Simulation summary

[r2SCAN meta-GGA] Ca3Ni4In4 (space group I-43m), (110) surface, ending in half a plane of Ca over In: surface energy = 1.03 J/m²
[r2SCAN meta-GGA] Ti3O (space group P-31c, #163), dilute solid solution of manganese (remark: it replaces Ti; with a chemical potential of -0.14 eV for the replaced atom): heat of solution from its element = 1.00 eV
[PBE0] α-quartz SiO2, complex of a B atom occupying a Si lattice site and a B atom occupying a Si lattice site (B(Si)–B(Si)): binding energy (positive if they attract) (B_Si(-1) + B_Si(0) → B_Si–B_Si(-1)) = 0.67 eV, binding energy (positive if they attract) (B_Si(-1) + B_Si(-1) → B_Si–B_Si(-2)) = -1.37 eV
[r2SCAN+rVV10 with HSE06 band edges] defect chalcopyrite Al2ZnTe4, Te-on-Al antisite (Te(Al)), 2b site (0, 0, 0.5) (remark: further charges may be stable): transition level above valence band (+1/0) = 0.82 eV, transition level below conduction band (+1/0) = 1.63 eV, transition level above valence band (0/-1) = 1.30 eV, transition level below conduction band (0/-1) = 1.14 eV, transition level above valence band (-1/-3) = 2.06 eV, transition level below conduction band (-1/-3) = 0.38 eV
[r2SCAN with HSE06 band edges] AlAgO2 (space group Pna21, #33), F atom occupying an O lattice site (F(O)), 4a site at x = 0.12, y = 0.17, z = 0.44, in equilibrium with the competing phases the host would decompose into: formation energy with Fermi level in mid gap = 0.86 eV
[r2SCAN meta-GGA] PtRu5 (space group P-62m, #189), (10-10) slab, terminated by 2 Ru, with 2 Ru beneath and, on the other side, RuPt-terminated, with 2 Ru beneath: mean surface energy = 3.34 J/m², mean tensile surface stress averaged over directions = 2.9 N/m
[r2SCAN meta-GGA] Pt2Fe (space group Cmcm, #63), (001) slab, Pt2Fe-terminated, with Pt2Fe beneath: surface energy = 2.18 J/m²
[r2SCAN meta-GGA] double perovskite WZnBa2O6, (111) slab, terminated by half a plane of Zn, with BaO3 beneath: filled surface states above valence top = 0.17 eV, tensile surface stress averaged over directions = -0.7 N/m
[HSE06 hybrid DFT] ZnYPO (space group R-3m, #166), (0001) slab, Zn-terminated, with P beneath, from the bulk band edges: electron affinity = 2.48 eV
[r2SCAN meta-GGA] Nb3B2 (space group P4/mbm), (001) surface, ending in NbB2 over 2 Nb and, on the other side, ending in 2 Nb over NbB2: mean surface energy = 3.49 J/m², mean tensile surface stress averaged over directions = 4.3 N/m
[r2SCAN+U] WOF3 (space group P212121), (001) surface, ending in half a plane of F over W: computed gap at face = 1.02 eV
[r2SCAN meta-GGA] ZrCu5 (space group F-43m), (110) surface, ending in half a plane of Cu over ZrCu3: surface energy = 1.90 J/m²
[HSE06 hybrid DFT] baddeleyite (ZrO2), complex of a C atom occupying an O lattice site and a missing O atom (C(O)–v(O)) (remark: C_O–v_O(+8) is lower with its parts further apart; the host may rearrange around C_O–v_O(+8); C_O–v_O(+8) may not be converged): metastable transition level above valence band (+8/+7) = 3.00 eV, metastable transition level below conduction band (+8/+7) = 2.21 eV
[r2SCAN with HSE06 band edges] Cu2HgSiS4 (space group Pmn21), Cu vacancy, in the growth that favours it most: formation energy with Fermi level at valence band top (charge 0) = 0.84 eV, formation energy with Fermi level at valence band top (charge -1) = 0.91 eV
[r2SCAN meta-GGA] LuNi2O4 (space group Fd-3m), (311) surface, ending in 3 O over O and, on the other side, ending in Ni over 3 O: mean surface energy = 1.17 J/m², mean tensile surface stress averaged over directions = 2.5 N/m
[r2SCAN meta-GGA] ordered Ga0.75Al0.25 (space group Cmmm, #65), (010) slab, terminated by 2 Ga, with GaAl beneath and, on the other side, GaAl-terminated, with 2 Ga beneath: mean surface energy = 0.57 J/m², mean tensile surface stress averaged over directions = 2.4 N/m
[r2SCAN meta-GGA] Rh0.746Ni0.254 (space group Fm-3m, #225), randomly mixed alloy: mean sizes of spin moments in atomic spheres (Rh) = 0.36 μB, mean sizes of spin moments in atomic spheres (Ni) = 0.94 μB
[HSE06 hybrid DFT] rock-salt BaO, Co atom occupying a Ba lattice site (Co(Ba)): transition level above valence band (+2/+1) = 0.55 eV, transition level below conduction band (+2/+1) = 2.78 eV, transition level above valence band (+1/0) = 1.64 eV, transition level below conduction band (+1/0) = 1.68 eV, transition level above valence band (0/-1) = 2.36 eV, transition level below conduction band (0/-1) = 0.97 eV
[r2SCAN+rVV10 with HSE06 band edges] Nb2Se9 (space group P-1), Sb on Se's site, site 2i at 0.08 0.84 0.17 (remark: further charges may be stable): zero phonon line (electron capture at charge 0) = 0.83 eV, relaxation energy (electron capture at charge 0) = 0.29 eV, mean phonon energy (electron capture at charge 0) = 19 meV, lower bound on the Huang Rhys factor (electron capture at charge 0) = 15.4, classical barrier to nonradiative capture (electron capture at charge 0) = 0.26 eV, emission peak if radiative (electron capture at charge 0) = 0.54 eV
[r2SCAN with HSE06 band edges] tetragonal LaOF, S atom occupying a F lattice site (S(F)): emission width at 300 K (electron capture at charge 0) = 0.61 eV
[r2SCAN meta-GGA] Bi0.7La1.3Sn2O7 (space group Fd-3m, #227), randomly mixed alloy (remark: The cell didn't keep the structure that is given, since the atoms of one kind of site moved 0.21 Å together, so its values are those of a distorted form): volume = 14.0 Å³ per atom
[r2SCAN+U] AlFeLa2O6 (space group R-3, #148), (11-20) slab, O-terminated, with O and O beneath, from the bulk band edges: ionization potential = 6.23 eV
[r2SCAN meta-GGA] ZnS2 (space group Pa-3), (210) surface, ending in half a plane of Zn over S: surface energy = 0.40 J/m²
[r2SCAN with HSE06 band edges] Zn2Si2SbAs3 (space group C2), Sb vacancy, in the growth that favours it most (remark: further charges may be stable): formation energy with Fermi level at valence band top (charge +1) = 2.52 eV, formation energy with Fermi level at valence band top (charge 0) = 2.32 eV, formation energy with Fermi level at valence band top (charge -1) = 2.70 eV
[r2SCAN meta-GGA] berthierite (FeSb2S4), (001) slab, S-terminated, with S and Fe beneath, from the bulk band edges: ionization potential = 5.45 eV
[r2SCAN with HSE06 band edges] Mo2Sr5N7 (space group P-1, #2), missing N atom (v(N)), Wyckoff position 2i (0.47, 0.35, 0.42) (remark: further charges may be stable): emission width at 300 K (hole capture at charge 0) = 0.45 eV
[r2SCAN with HSE06 band edges] Cs3YP2O8 (space group P21, #4), F atom occupying an O lattice site (F(O)), Wyck. 2a, frac. coords. 0.43 0.32 0.99, most defect-favoring growth limit: formation energy with Fermi level at valence band top (charge +1) = -2.60 eV, formation energy with Fermi level at valence band top (charge -1) = 5.68 eV
[r2SCAN+rVV10] MgHg3Se4 (space group P-43m), (100) surface, ending in half a plane of Hg over 2 Se, from the bulk band edges: electron affinity = 5.36 eV
[r2SCAN meta-GGA] WCaO4 (space group I41/amd, #141), (110) slab, terminated by 2 O, with CaW beneath: filled surface states above valence top = 0.26 eV, tensile surface stress averaged over directions = 1.0 N/m
[HSE06 hybrid DFT] ZnTe (space group F-43m), Cl on Te's site next to interstitial H: transition level above valence band (+2/0) = 0.40 eV, transition level below conduction band (+2/0) = 1.84 eV
[r2SCAN meta-GGA] Ga4Pt4La3 (space group Immm, #71), (100) slab, Ga4Pt4La3-terminated, with Ga4Pt4La3 beneath: surface energy = 1.36 J/m²
[r2SCAN+rVV10 with HSE06 band edges] ordered W0.5Mo0.5S2 (space group P-3m1, #164), missing Mo atom (v(Mo)), in the growth regime where the defect forms most readily: formation energy with Fermi level at valence band top (charge 0) = 4.43 eV, formation energy with Fermi level at valence band top (charge -1) = 4.83 eV, formation energy with Fermi level at valence band top (charge -2) = 5.44 eV